Calculated properties

* Ca$_{2}$HfNb$_{3}$Ir$_{4}$ (C222, no. 21), external pressure of 4 GPa: LAK calculated electronic band gap 0.00 eV
* Nb$_{4}$Fe$_{4}$Ru$_{4}$Al$_{3}$Ga (P$\bar{4}$3m, no. 215): hybrid DFT (HSE06) calculated electronic band gap 0.82 eV